Computed values

r2SCAN+rVV10 run on NbSe2I2 (space group P-1) finished: density-of-states mass of the electrons = 2.17 mₑ, electron mass in the lightest direction = 0.61 mₑ, electron mass in the heaviest direction = 5.77 mₑ, electrons' distance to the next band at their edge = 0.74 eV, density-of-states mass of the holes = 3.05 mₑ, hole mass in the lightest direction = 1.10 mₑ
r²SCAN run on CaIn2P2 (space group R-3m) finished: density-of-states mass of the electrons = 0.58 mₑ, electron mass in the lightest direction = 0.20 mₑ, electron mass in the heaviest direction = 0.35 mₑ, electrons' distance to the next band at their edge = 0.51 eV, density-of-states mass of the holes = 0.39 mₑ, hole mass in the lightest direction = 0.09 mₑ
r2SCAN+rVV10 run on HfS2I2 (space group C2/m) finished: density-of-states mass of the electrons = 3.05 mₑ, electron mass in the lightest direction = 1.27 mₑ, electron mass in the heaviest direction = 5.59 mₑ, electrons' distance to the next band at their edge = 1.04 eV, density-of-states mass of the holes = 5.43 mₑ, hole mass in the lightest direction = 1.73 mₑ
r2SCAN+rVV10 run on RbAg3Se2 (space group C2/m) finished: density-of-states mass of the electrons = 0.16 mₑ, electron mass in the lightest direction = 0.16 mₑ, electron mass in the heaviest direction = 0.20 mₑ, electrons' distance to the next band at their edge = 1.40 eV, density-of-states mass of the holes = 2.20 mₑ, hole mass in the lightest direction = 0.27 mₑ
r²SCAN run on CuSiBO4 (space group I-4) finished: density-of-states mass of the electrons = 0.50 mₑ, electron mass in the lightest direction = 0.49 mₑ, electron mass in the heaviest direction = 0.54 mₑ, electrons' distance to the next band at their edge = 3.24 eV, density-of-states mass of the holes = 22.43 mₑ, hole mass in the lightest direction = 11.50 mₑ
r2SCAN+rVV10 run on PbSb2S4 (space group R-3m) finished: density-of-states mass of the electrons = 0.56 mₑ, electron mass in the lightest direction = 0.18 mₑ, electron mass in the heaviest direction = 30.2 mₑ, electrons' distance to the next band at their edge = 0.97 eV, density-of-states mass of the holes = 1.04 mₑ, hole mass in the lightest direction = 0.75 mₑ
r²SCAN run on RhTeCl (space group C2/m) finished: density-of-states mass of the electrons = 1.66 mₑ, electron mass in the lightest direction = 0.43 mₑ, electron mass in the heaviest direction = 0.79 mₑ, electrons' distance to the next band at their edge = 0.53 eV, density-of-states mass of the holes = 2.37 mₑ, hole mass in the lightest direction = 0.65 mₑ
r2SCAN+rVV10 run on TlInSeS (space group P63/mmc) finished: density-of-states mass of the electrons = 1.39 mₑ, electron mass in the lightest direction = 0.32 mₑ, electron mass in the heaviest direction = 1.20 mₑ, electrons' distance to the next band at their edge = 0.00 eV, density-of-states mass of the holes = 1.17 mₑ, hole mass in the lightest direction = 0.14 mₑ